First-principles data

Calculations on the Ag-doped Σ9 (114)[1-10] symmetric tilt grain boundary in fcc Cu (0.92 solute atoms per nm²) with r²SCAN (remark: this method missed its lab check; a lower structure may exist) yield a lowest segregation energy E_seg,min with respect to the most stable solute site in bulk Cu (negative if bound) of -0.50 eV.

With RPBE, we obtain for Si diffusion along the coincidence interface of Cu(111) with N-terminated TiN(111) (matched at 4:3 surface cells, rotated by 30°, TiN strained by -2.4% and -2.4%) (remark: the same calculation in r2SCAN missed its lab check; an idealized interface) an energy change on segregation from the lowest-energy site in bulk Cu (negative if energetically favourable) of -0.31 eV.

Calculations on carbon diffusion along the CSL heterointerface of Cu(111) and O-terminated low-quartz SiO2(0001) (matched at 4:1 surface cells, rotated by 0°, SiO2 strained by 2.8% and 2.8%) with RPBE (remark: the same calculation in r2SCAN missed its lab check; an idealized interface) yield an energy change on segregation from the lowest-energy site in bulk Cu (negative if energetically favourable) of -0.75 eV.

Calculations on Sn diffusion along the coincidence interface of Cu(111) with Ta-terminated trigonal Ta2N(0001) (matched at 13:9 surface cells, rotated by 13.9°, Ta2N strained by -1.2% and -1.2%) with r²SCAN (remark: this method missed its lab check; an idealized interface) yield an energy change on segregation from the lowest-energy site in bulk Cu (negative if energetically favourable) of -0.29 eV.

Calculations on Al diffusion along the coincidence interface of Cu(111) with bcc Ta(110) (matched at 14:10 surface cells, rotated by 10.2°, Ta strained by 3.1% and -2.7%) with GGA-PBEsol (remark: the same calculation in r2SCAN missed its lab check; an idealized interface) yield an energy change on segregation from the lowest-energy site in bulk Cu (negative if energetically favourable) of -0.04 eV.